r²SCAN gives a neutral arsenic vacancy (Vac_As) in vanadium diarsenide [C2/m] (Wyckoff 4i, x = 0.15, y = 0, z = 0.53, arsenic-rich growth) a formation enthalpy of 1.98 eV. r²SCAN gives Mg2PtRh(100) surface [Fm-3m] (outermost layer 2 Mg, subsurface RhPt) a work function φ of 2.79 eV.